Calculated properties

Calculations on ScTiIr(100) in Pnma (9.7 Å slab) with DFT-PBEsol yield an E_surf of 2.0 J m⁻².
With DFT (r2SCAN), we obtain for Ni3InAl2(110) in P4/mmm (4.1 Å slab) an E_surf of 1.5 J m⁻².
With MACE-MPA-0 (machine-learned potential), we obtain for MgRuNiGa(110) in F-43m (6.3 Å slab) an E_surf of 1.5 J m⁻².
Calculations on Ti3CuZn2(110) in P4/mmm (5.9 Å slab) with DFT-PBEsol yield an E_surf of 1.9 J m⁻².
With HISS, we obtain for TiMoAlC(11-20) in P6_3mc (4.5 Å slab) (remark: doubtful: it includes the strain energy of another functional's geometry) an E_surf of 2.8 J m⁻².
With BLYP+D3, we obtain for the (010) surface of Cd3S2Se in Cc (7.3 Å film) (remark: doubtful: it includes the strain energy of another functional's geometry) an E_surf of 0.6 J m⁻².
With DFT (r2SCAN), we obtain for Mn3Fe3Co(11-20) in R3m (3.6 Å slab) (remark: not the ground state) an E_surf of 2.0 J m⁻².
Calculations on MgLaPdAg(11-20) in R3m (4.6 Å slab) with DFT-PBEsol yield an E_surf of 1.0 J m⁻².
Calculations on the (100) surface of Rh3Pt7 in C2/m (20.6 Å film) with DFT-PBEsol yield an E_surf of 2.5 J m⁻².
Calculations on Ni2AuCu(110) in P4mm (3.8 Å slab) with DFT-PBEsol yield an E_surf of 1.9 J m⁻².
With PET-OMAD-S (machine-learned potential), we obtain for TaW2Mo2(0001) in R-3m (13.7 Å slab) an E_surf of 3.1 J m⁻².
Calculations on ordered Mg0.5Cd0.5Te(110) in Pmn2_1 (11.9 Å slab) with DFT-PBEsol yield an E_surf of 0.3 J m⁻².
Calculations on Zr2TiZn3(101) in P4/mmm (9.2 Å slab) with DFT-PBEsol yield an E_surf of 2.1 J m⁻².
With DFT (LDA), we obtain for the (110) surface of CaYAuGe in F-43m (10.1 Å film) (remark: doubtful: it includes the strain energy of another functional's geometry) an E_surf of 1.1 J m⁻².
With DFT (LDA), we obtain for BaZrN2(100) in P4/nmm (4.1 Å slab) (remark: doubtful: it includes the strain energy of another functional's geometry) an E_surf of 1.0 J m⁻².
Calculations on ScTiNi(10-10) in P-62m (14.5 Å slab) with DFT-PBEsol yield an E_surf of 2.2 J m⁻².
Calculations on Pt7Ag6(10-11) in R-3m (13.5 Å slab) with EAM (force field) yield an E_surf of 1.6 J m⁻².
Calculations on Sc5RhIn4(110) in P4/mmm (8.9 Å slab) with DFT (LDA) (remark: doubtful: it includes the strain energy of another functional's geometry) yield an E_surf of 1.4 J m⁻².
Calculations on CoNi2Ga6(10-10) in P-3m1 (13.8 Å slab) with DFT (LDA) (remark: doubtful: it includes the strain energy of another functional's geometry) yield an E_surf of 1.8 J m⁻².
With DFT-PBEsol, we obtain for MgYAl4(10-10) in P-3m1 (14.3 Å slab) an E_surf of 1.1 J m⁻².
Calculations on LaRuZn(10-10) in P-62m (12.0 Å slab) with DFT (r2SCAN) yield an E_surf of 1.1 J m⁻².
Calculations on PtSn4(001) in P4/nbm (11.2 Å slab) with DFT-PBEsol yield an E_surf of 0.5 J m⁻².
With DFT (r2SCAN), we obtain for Y2Al(010) in Pnma (7.6 Å slab) an E_surf of 1.2 J m⁻².
Calculations on Cs2AgRhF6(110) in Fm-3m (9.3 Å slab) with hybrid DFT (HSE06) yield an E_surf of 0.3 J m⁻².
With DFT (r2SCAN), we obtain for NbV2Mo(110) in P4/mmm (4.3 Å slab) an E_surf of 2.6 J m⁻².
With DFT-PBEsol, we obtain for Sc3Co2Pd(110) in P4/mmm (6.7 Å slab) an E_surf of 1.7 J m⁻².
Calculations on Y6RuSb2(10-10) in P-62m (21.1 Å slab) with r²SCAN+SOC (remark: doubtful: it includes the strain energy of another functional's geometry) yield an E_surf of 0.8 J m⁻².
Calculations on ordered PbS0.6Se0.4(110) in C2/m (8.0 Å slab) with DFT (LDA) (remark: doubtful: it includes the strain energy of another functional's geometry) yield an E_surf of 0.5 J m⁻².
With sX-LDA, we obtain for the (110) surface of Sc2SbTe in P4/mmm (14.5 Å film) (remark: doubtful: it includes the strain energy of another functional's geometry) an E_surf of 0.6 J m⁻².
Calculations on ordered Sc2Ga0.5Al0.5N(11-20) in P-6m2 (8.0 Å slab) with DFT (r2SCAN) yield an E_surf of 1.6 J m⁻².
Calculations on In3P2As(10-10) in P6_3mc (10.9 Å slab) with DFT-PBEsol yield an E_surf of 0.5 J m⁻².
Calculations on Sc5PtAu4(101) in P4/mmm (13.2 Å slab) with DFT (r2SCAN) yield an E_surf of 1.5 J m⁻².